[PET-MAD-S 1.6+D3(BJ) (machine-learned potential)] KCaI2Br (space group P1), under biaxial strain of +1% in the (001) plane: E_strain = 0.541 meV/atom, average in-plane stress (σxx + σyy)/2 (tensile > 0) = 0.180 GPa
[mBEEF] AgCuCdSiTe4 (space group I-4), under biaxial strain of -1% in the (110) plane: E_strain = 2.104 meV/atom, average in-plane stress (σxx + σyy)/2 (tensile > 0) = -0.829 GPa
[PBEsol] ordered Sn0.5Si0.5O2 (space group Cmmm), uniaxial strain ε = +2% along [001]: E_strain = 4.333 meV/atom, σ_uniaxial (tensile > 0) = 6.963 GPa
[r²SCAN] vacancy-ordered double perovskite Rb2SnBr6 (space group Fm-3m), +2.25% biaxial strain in the (001) plane, other dimensions held: E_strain = 2.616 meV/atom, average in-plane stress (σxx + σyy)/2 (tensile > 0) = 0.555 GPa
[r²SCAN] In3Ga2As4Sb (space group R3m), +2% (0001) biaxial strain, out-of-plane dimension fixed: E_strain = 8.909 meV/atom, average in-plane stress (σxx + σyy)/2 (tensile > 0) = 2.478 GPa
[PBEsol] HfSn2PtS8 (space group C2/m), +3% (100) biaxial strain, out-of-plane dimension fixed: E_strain = 10.41 meV/atom, average in-plane stress (σxx + σyy)/2 (tensile > 0) = 2.353 GPa
[PBEsol] powellite (CaMoO4), under biaxial strain of -2% in the (001) plane: E_strain = 5.871 meV/atom, average in-plane stress (σxx + σyy)/2 (tensile > 0) = -3.833 GPa
[LDA] Hg2Zn4S5Se (space group R3m), under biaxial strain of +2% in the (0001) plane: E_strain = 6.455 meV/atom, average in-plane stress (σxx + σyy)/2 (tensile > 0) = 2.392 GPa
[N12] VNi6Bi (space group P4/mmm), under biaxial strain of -1% in the (001) plane: E_strain = 1.681 meV/atom, average in-plane stress (σxx + σyy)/2 (tensile > 0) = -2.343 GPa
[Stillinger-Weber (force field)] CdZn2HgSeTe3 (space group Cm), under biaxial strain of +1% in the (001) plane: E_strain = 1.249 meV/atom, average in-plane stress (σxx + σyy)/2 (tensile > 0) = 0.682 GPa
[PET-OMAD-S (machine-learned potential)] LaInSi2 (space group P-3m1), -4.5% biaxial strain in the (11-20) plane: E_strain = 31.33 meV/atom, average in-plane stress (σxx + σyy)/2 (tensile > 0) = -5.447 GPa
[r²SCAN] RbCdSbBr3Cl3 (space group P1), uniaxial strain ε = -0.8% along [100]: E_strain = 0.082 meV/atom, σ_uniaxial (tensile > 0) = -0.102 GPa